DFT results

When chalcopyrite zinc germanium phosphide (gap: HSE06, wavelength: 589, thickness: 500) is calculated with r2SCAN with independent particles and HSE06's gap, where absorption reaches 1 per μm (remark: by direct transitions alone, 0.48 eV above the indirect gap), the E(α = 1 μm⁻¹) is 2.37 eV.